Simulation summary

r²SCAN gives the (111) surface of Mo6Ni16Ge7 (space group Fm-3m) (no spin) a specific surface energy of 1.87 J m-2.
r²SCAN gives the (151) surface of TiVB3 (space group Cmcm) a specific surface energy of 3.50 J m-2.
r²SCAN gives a (210) slab of Nb-Ag compound Nb3Ag (space group Pm-3n) a specific surface energy of 2.19 J m-2.
r²SCAN predicts that a (210) slab of Sc2B3C (space group Pmma) has a specific surface energy of 2.55 J m-2.
r²SCAN gives the (102) surface of Ba6NiBi2 (space group Amm2) a specific surface energy of 0.34 J m-2.
r²SCAN predicts that a (0001) slab of praseodymium protactinium oxide PrPa2O6 (space group P-3m1) has a specific surface energy of 1.07 J m-2.
r²SCAN gives the (112) surface of TaPd2 (space group I4/mmm) a specific surface energy of 2.26 J m-2.
r²SCAN gives the (101) surface of Cs15NaPd8I16Cl32 (space group Imm2) a specific surface energy of 0.11 J m-2.